According to r²SCAN+U, Y₂TiVO₆ (space group P2₁/c) (at a temperature of 300 K) has an a-axis phonon thermal conductivity κ_ph of 5.5 W/mK, a lattice thermal conductivity along [010] of 5.7 W/mK and a lattice thermal conductivity κ_l in the c direction of 5.1 W/mK.
According to r2SCAN meta-GGA, Sr9Cu2Zn4O14 (space group C2/m) (at 600 K) has an a-axis phonon thermal conductivity κ_ph of 1.8 W/mK, a lattice thermal conductivity along [010] of 2.3 W/mK and a lattice thermal conductivity κ_l in the c direction of 1.5 W/mK.
At the r²SCAN+rVV10 level, Ba₂Ag₂SbP (space group P6̄m2) (at a temperature of 600 K) (remark: These force constants put the top of the spectrum at 240 cm⁻¹, where frozen waves give 228, so the fit is doubtful) shows an a-axis phonon thermal conductivity κ_ph of 0.95 W/mK, a lattice thermal conductivity along [010] of 0.95 W/mK and a lattice thermal conductivity κ_l in the c direction of 0.79 W/mK.
According to r²SCAN+rVV10, Ca₅SnTe₆ (space group C2/m) (at a temperature of 300 K) has an a-axis phonon thermal conductivity κ_ph of 4.5 W/mK, a lattice thermal conductivity along [010] of 4.1 W/mK and a lattice thermal conductivity κ_l in the c direction of 4.5 W/mK.